DFT results

H-transfer step from adsorbed NHN to the Ir(211) surface, NHN* → N$_{2}$* + H* by harmonic transition-state theory on optB88-vdW//rev-vdW-DF2 (remark: the same calculation in rev-vdW-DF2 missed its lab check on barriers) -> 200 °C forward rate constant, log10(k/s⁻¹) 5.5, 300 °C forward rate constant, log10(k/s⁻¹) 6.9, 400 °C forward rate constant, log10(k/s⁻¹) 7.8, log10(k$_{rev}$/s⁻¹) at 300 °C, per site at unit coverages -3.7
elementary step *Al(CH$_{3}$)$_{2}$ + *MoO$_{2}$Br$_{2}$ → *Al(CH$_{3}$)$_{2}$Br + *MoO$_{2}$Br on the Mo(110) surface by harmonic transition-state theory on r2SCAN+rVV10//rev-vdW-DF2 (remark: the same calculation in rev-vdW-DF2 missed its lab check on barriers; only an estimate, as no saddle converged; a reactant or product has no intact minimum) -> log10 of the forward rate constant in s⁻¹ at 200 °C, per site at unit coverages 8.2, log10 of the forward rate constant in s⁻¹ at 300 °C, per site at unit coverages 8.8, log10 of the forward rate constant in s⁻¹ at 400 °C, per site at unit coverages 9.3
H-transfer step from adsorbed CH$_{3}$C(C)CCH$_{2}$ to the Ru(0001) surface, CH$_{3}$C(C)CCH$_{2}$* → CH$_{3}$C(C)CCH* + H* by harmonic transition-state theory on RPBE//rev-vdW-DF2 -> 200 °C forward rate constant, log10(k/s⁻¹) 9.9, 300 °C forward rate constant, log10(k/s⁻¹) 10.5, 400 °C forward rate constant, log10(k/s⁻¹) 10.9, log10(k$_{rev}$/s⁻¹) at 300 °C, per site at unit coverages 7.0
reaction of adsorbed cyclo[CCHCH(O)CHCHCH] with adsorbed O to adsorbed cyclo[CCCH(O)CHCHCH] and OH on Rh(211) by harmonic transition-state theory on r2SCAN+rVV10//rev-vdW-DF2 (remark: the same calculation in rev-vdW-DF2 missed its lab check on barriers; the slab's lower magnetic state isn't used) -> log10 of the forward rate constant in s⁻¹ at 200 °C, per site at unit coverages -0.2, log10 of the forward rate constant in s⁻¹ at 300 °C, per site at unit coverages 2.1, log10 of the forward rate constant in s⁻¹ at 400 °C, per site at unit coverages 3.7, log10(k$_{rev}$/s⁻¹) at 300 °C, per site at unit coverages -3.5
NH$_{2}$* + O* -> NH* + OH* step on the Al-terminated θ-CuAl$_{2}$(001) slab by harmonic transition-state theory on RPBE//rev-vdW-DF2 (remark: the saddle has no imaginary mode on a rigid slab) -> log10 of the forward rate constant in s⁻¹ at 200 °C, per site at unit coverages 0.1, log10 of the forward rate constant in s⁻¹ at 300 °C, per site at unit coverages 2.3, log10 of the forward rate constant in s⁻¹ at 400 °C, per site at unit coverages 3.9, log10(k$_{rev}$/s⁻¹) at 300 °C, per site at unit coverages 6.4
formation of N(CH$_{3}$)$_{2}$* and SiI* from SiIN(CH$_{3}$)$_{2}$* on (021)-oriented C49-TiSi$_{2}$ with silicon termination (axis convention a < c < b) by harmonic transition-state theory on RPBE//rev-vdW-DF2 -> 200 °C forward rate constant, log10(k/s⁻¹) 11.3, 300 °C forward rate constant, log10(k/s⁻¹) 11.7, 400 °C forward rate constant, log10(k/s⁻¹) 11.9, log10(k$_{rev}$/s⁻¹) at 300 °C, per site at unit coverages 8.5
SiCl$_{2}$I* → SiCl$_{2}$* + I* on the Si-terminated TaSi$_{2}$(10$\bar{1}$2) surface by harmonic transition-state theory on rev-vdW-DF2 (remark: this method missed its lab check on barriers) -> 200 °C forward rate constant, log10(k/s⁻¹) 11.7, 300 °C forward rate constant, log10(k/s⁻¹) 11.9, 400 °C forward rate constant, log10(k/s⁻¹) 12.0
surface decomposition of SiH$_{2}$I* to SiHI* + H* on the Si termination of tetragonal-phase MoSi$_{2}$(112) by harmonic transition-state theory on r2SCAN+rVV10//rev-vdW-DF2 (remark: the same calculation in rev-vdW-DF2 missed its lab check on barriers) -> 200 °C forward rate constant, log10(k/s⁻¹) 6.1, 300 °C forward rate constant, log10(k/s⁻¹) 7.2, 400 °C forward rate constant, log10(k/s⁻¹) 8.0, log10(k$_{rev}$/s⁻¹) at 300 °C, per site at unit coverages 3.5